Calculated properties

At the ωB97M-V//ωB97X-D3(BJ) level, the gas-phase dissociation TaCl4(O2CH)⁺ → TaCl4 + O2CH⁺ (rearranged) (remark: not checked against measurements) shows a dissociation energy at 0 K of 1.41 eV.
At the harmonic transition-state theory on optB88-vdW//rev-vdW-DF2 level, the reaction CH3NH2* → CH3NH* + H* on N/Ti-terminated TiN(100) (remark: the same calculation in rev-vdW-DF2 missed its lab check on barriers) shows a log10 of the forward rate constant in s⁻¹ (200 °C) of 2.6, a log10 of the forward rate constant in s⁻¹ (300 °C) of 4.4, a log10 of the forward rate constant in s⁻¹ (400 °C) of 5.7, a log10 of the backward rate constant in s⁻¹ (300 °C, per site at unit coverages) of 7.6 and a log10 of the reaction probability per collision from the gas (300 °C) of -3.4.
According to r²SCAN+rVV10//rev-vdW-DF2, the surface dissociation step CH3O* + * → CH3* + O* on Al/Sc-terminated Al3Sc(111) (remark: the same calculation in rev-vdW-DF2 missed its lab check) has an activation barrier from the adsorbed reactant of 1.04 eV.
According to LAK on r²SCAN geometries, an O atom (bonded to 2 In and 1 Ga; 2.80 Å from the defect) at interstitial H (charge -1; as H on metal; nearest metals In at 1.9 Å, In at 2.1 Å, Ga at 3.1 Å, Zn at 3.3 Å and Zn at 3.5 Å) in low-density a-InGaZnO4 (ρ = 5.24 g/cm³) (remark: such values missed their lab check; a learned potential made the glass; usually not the lowest form at this charge) has a quadrupole coupling C_Q of ¹⁷O of 4.83 MHz.